{"compound": "monoclinic Ag3 Cl6 I2 Mn1", "space_group": "C2/m", "method": "r2SCAN+U+rVV10", "formation energy from the elements [eV atom⁻¹]": -0.67}
{"compound": "triclinic C14H14F2N2NiO10S2", "space_group": "P-1", "method": "r2SCAN+rVV10", "formation energy from the elements [eV atom⁻¹]": -0.59}
{"compound": "orthorhombic Ag1 Al1 La1", "space_group": "Imm2", "method": "r²SCAN", "formation energy from the elements [eV atom⁻¹]": -0.44}
{"compound": "Ce3GaBr3", "space_group": "Pm-3m", "method": "r2SCAN+rVV10", "formation energy from the elements [eV atom⁻¹]": -1.48}